Cd3S2Se (space group No. 186), at 2 GPa / HSE06 hybrid DFT / computed Eg (direct) 1.855 eV / median ħω of optical transitions 6.635 eV
AlGaPAs (space group No. 25), +1.5% biaxial strain in the (100) plane / GW (G0W0@r²SCAN) / computed Eg (direct) 2.245 eV